DFT results

Task: estimate the optB86b-vdW result for Ag2RbF3 (Immm).
Answer: calculated electronic band gap 0.21 eV

Q: What does r2SCAN+D3(BJ) give for AsSBr (P2_1/m)?
A: The lowest optical phonon frequency at Γ (imaginary shown as negative) is -48.35 cm^-1.

Task: estimate the DD-r2SCANH result for PbRb2As2 (Ibam).
Answer: calculated electronic band gap 1.50 eV

Q: What does GFN1-xTB (tight binding) give for Ti3TeO5 (P31m) (remark: doubtful: it relaxed to a cell whose proportions differ from the given one's by over 8%; without LO-TO splitting)?
A: The ω_max(Γ) is 532 cm^-1.

Task: estimate the HSE12s+SOC result for Nb2Ta2CN (P3m1) (+1% equibiaxial strain in (11-20)).
Answer: calculated electronic band gap 0.00 eV

Q: What does mBEEF give for AuMoZr2 (P4/mmm)?
A: The formation energy from the elements is -0.44 eV/atom.

Task: estimate the Stillinger-Weber (force field) result for Zn3Cd2S3Te2 (Cm).
Answer: bulk modulus K 76 GPa

Q: What does DFT-HSE06 give for Sc2InN3 (I-4m2) (at the lattice parameters of InGa2N3)?
A: The calculated electronic band gap is 3.20 eV.

Task: estimate the MACE-MPA-0 (machine-learned potential) result for Zn2AlGa3O8 (R-3m).
Answer: G_VRH 77.03 GPa, Young's modulus E in the Hill approximation 200.7 GPa, maximum zone-centre vibrational frequency of the computational cell 661.7 cm^-1, energy of mixing ΔE_mix (reference states: ZnGa2O4 and ZnAl2O4, both in space group Fd-3m) 7.085 meV per atom, ν_VRH 0.303 and polycrystalline P-wave velocity 6.999 km/s

Q: What does DFT-PBEsol give for AlGa2AsO7 (Cm)?
A: The S-wave velocity of the polycrystalline material is 3.438 km/s and the elastic Debye temperature θ_D is 512.2 K.

Task: estimate the DFT-r2SCAN result for PtAu3 (P4/mmm).
Answer: room-temperature resistivity 4.3 μΩ-cm

Q: What does DFT-PBEsol give for SrMg2Sn2 (I4/mmm)?
A: The formation energy from the elements is -0.30 eV/atom.

Task: estimate the DFT-HSE06 result for TaNb2W2Ru (Cmmm) (remark: without LO-TO splitting).
Answer: ω_max(Γ) 232 cm^-1

Task: estimate the DFT-HSE06 result for InLuSe2 (R3m) (-1% equibiaxial strain in (0001)).
Answer: calculated electronic band gap 0.98 eV

Q: What does DFT-r2SCAN give for CaNb2Pt2 (I4/mmm)?
A: The lowest optical phonon frequency at Γ (imaginary shown as negative) is 72.97 cm^-1.

Q: What does DFT-PBEsol give for Cu2Sc2SeSTe2 (C2) (on the lattice of Cu2Ga2SeSTe2) (remark: without LO-TO splitting)?
A: The ω_max(Γ) is 390 cm^-1.

Q: What does PBEsol+D3(BJ) give for SnLa2PbO6 (R3)?
A: The calculated smallest valence-to-conduction band gap at the same k-point is 2.804 eV.

Q: What does DFT-r2SCAN give for Mg5S4Te (I-4m2)?
A: The cell parameter a is 4.140 angstrom, the cell length c is 28.72 angstrom, the theoretical density is 2.546 g/cc, the mean NN distance is 2.497 angstrom, the smallest first-neighbour distance of sulfur is 2.467 angstrom and the longest S bond length in the first coordination shell is 2.480 angstrom.

Q: What does DFT-PBEsol give for Ga5InSr4Si2 (Imm2) (at the lattice parameters of Ba4InGa5Si2)?
A: The D(E) averaged from about 0.4 eV below to about 0.4 eV above E_F is 0.410 states/eV per atom.

Q: What does MS0 give for Al4SrBaO8 (P1)?
A: The electron effective mass m* is 0.44 mₑ.

Q: What does BEEF-vdW give for MoVS4 (P2/m) (remark: doubtful: it relaxed to a cell whose proportions differ from the given one's by over 8%)?
A: The formation energy from the elements is -0.76 eV/atom.

Q: What does DFT-PBEsol give for Cd3HgSb4As4 (R3m) (+1.5% biaxial strain in the (0001) plane)?
A: The V/N is 24.9 Å^3/atom.

Task: estimate the DFT-r2SCAN result for ruthenium monosilicide (Pnma).
Answer: V/N 13.4 Å^3/atom

Task: estimate the PET-MAD-S 1.6 (machine-learned potential) result for BaCa2I5Br (Cm).
Answer: G_VRH 6.63 GPa, Young's modulus E in the Hill approximation 17.70 GPa, maximum zone-centre vibrational frequency of the computational cell 196.0 cm^-1, energy of mixing ΔE_mix (reference states: BaCa2Br6 and BaCa2I6, both in space group P-31m) 0.908 meV per atom, ν_VRH 0.335 and polycrystalline P-wave velocity 2.625 km/s